According to r2SCAN, the Cr-Ga-Al compound Cr6GaAl (Pm-3) (remark: without LO-TO splitting) has a maximum zone-center phonon frequency (no LO-TO splitting) of 343 cm^-1.
At the r2SCAN level, the mercury zinc oxide HgZnO2 (R-3m) (remark: without LO-TO splitting) shows a maximum zone-center phonon frequency (no LO-TO splitting) of 658 cm^-1.
According to r²SCAN+rVV10, ZnAl2Te2Se2 (P1) (remark: without LO-TO splitting) has a maximum zone-center phonon frequency (no LO-TO splitting) of 364 cm^-1.
According to r2SCAN, the silver chromium tin selenide AgCrSnSe4 (Imma) (remark: without LO-TO splitting) has a maximum zone-center phonon frequency (no LO-TO splitting) of 269 cm^-1.
According to r²SCAN+rVV10, In2GeTe (I-42d) (remark: without LO-TO splitting) has a maximum zone-center phonon frequency (no LO-TO splitting) of 247 cm^-1.
At the r2SCAN level, the lanthanum bismuth oxide La3BiO3 (C2/m) (remark: without LO-TO splitting) shows a maximum zone-center phonon frequency (no LO-TO splitting) of 457 cm^-1.
At the r²SCAN+U level, Zn2Mn(PO4)2 (P21/c) (remark: without LO-TO splitting) shows a maximum zone-center phonon frequency (no LO-TO splitting) of 1119 cm^-1.
At the r2SCAN level, the praseodymium osmium boride PrOs2B2 (Fddd) (remark: without LO-TO splitting) shows a maximum zone-center phonon frequency (no LO-TO splitting) of 786 cm^-1.
According to r²SCAN+rVV10, the lanthanum bismuth indium telluride LaBiIn2Te4 (P2/m) (remark: without LO-TO splitting) has a maximum zone-center phonon frequency (no LO-TO splitting) of 138 cm^-1.
According to r2SCAN, BaSb2B4O12 (C2/c) (remark: without LO-TO splitting) has a maximum zone-center phonon frequency (no LO-TO splitting) of 1404 cm^-1.
According to r2SCAN, the zirconium titanium nitride ZrTiN (Pmmn) (remark: without LO-TO splitting) has a maximum zone-center phonon frequency (no LO-TO splitting) of 626 cm^-1.
At the r2SCAN level, the Tm-Hg compound TmHg (Pm-3m) (remark: without LO-TO splitting) shows a maximum zone-center phonon frequency (no LO-TO splitting) of 82 cm^-1.
At the r²SCAN+rVV10 level, the Na-Bi compound Na3Bi (Fm-3m) (remark: without LO-TO splitting) shows a maximum zone-center phonon frequency (no LO-TO splitting) of 164 cm^-1.
At the r²SCAN+rVV10 level, the silver indium aluminum selenide Ag3InAl2Se6 (I-4) (remark: without LO-TO splitting) shows a maximum zone-center phonon frequency (no LO-TO splitting) of 374 cm^-1.
At the r2SCAN level, Cu2BeSnSe4 (I-4) (remark: without LO-TO splitting) shows a maximum zone-center phonon frequency (no LO-TO splitting) of 456 cm^-1.
At the r2SCAN level, the bismuth titanium oxide BiTi8O7 (Cmmm) (remark: has imaginary modes; without LO-TO splitting) shows a maximum zone-center phonon frequency (no LO-TO splitting) of 563 cm^-1.
According to r2SCAN, the zinc manganese sulfide ZnMn2S4 (Fd-3m) (remark: without LO-TO splitting) has a maximum zone-center phonon frequency (no LO-TO splitting) of 372 cm^-1.
At the r2SCAN level, Sn2Nb2O7 (C2/m) (remark: without LO-TO splitting) shows a maximum zone-center phonon frequency (no LO-TO splitting) of 832 cm^-1.
According to r2SCAN, NaTiO(PO4) (P21/c) (remark: without LO-TO splitting) has a maximum zone-center phonon frequency (no LO-TO splitting) of 1137 cm^-1.
According to r²SCAN+U, the calcium zinc cobalt fluoride CaZnCo2F8 (Cmmm) (remark: without LO-TO splitting) has a maximum zone-center phonon frequency (no LO-TO splitting) of 502 cm^-1.
According to r²SCAN+U, the manganese indium zirconium fluoride MnInZrF7 (Cmcm) (remark: has imaginary modes; without LO-TO splitting) has a maximum zone-center phonon frequency (no LO-TO splitting) of 585 cm^-1.
At the r²SCAN+rVV10 level, the barium selenide Ba2Se3 (Cmc21) (remark: without LO-TO splitting) shows a maximum zone-center phonon frequency (no LO-TO splitting) of 210 cm^-1.
At the r²SCAN+rVV10 level, K4PdP2S8 (P-1) (remark: without LO-TO splitting) shows a maximum zone-center phonon frequency (no LO-TO splitting) of 599 cm^-1.
According to r2SCAN, the lanthanum gadolinium oxide La7GdO12 (I212121) (remark: without LO-TO splitting) has a maximum zone-center phonon frequency (no LO-TO splitting) of 524 cm^-1.